Computed values

(010)-oriented MoFeP surface in Pnma, slab thickness = 3.6 Å / PBEsol (remark: doubtful) / DOS near EF (about ±0.2 eV) 1.034 states/eV per atom
Co2C in Pnnm, (001) surface, 7.1 Å film / PBE / DOS near EF (about ±0.2 eV) 1.460 states/eV per atom